Calculated properties

* near-interface C_O plus F in an a-Al2O3/a-InGaZnO4 stack, z = 1.2 Å into amorphous InGaZnO4, with z = 0 at interface 1: r²SCAN (remark: one site in one model; one charge is only metastable; the glass itself may hold the carrier; includes a wider rearrangement of the stack; the same calculation in HSE06 missed its lab check) (+2/+1) charge transition level above the a-InGaZnO4 VBM 1.88 eV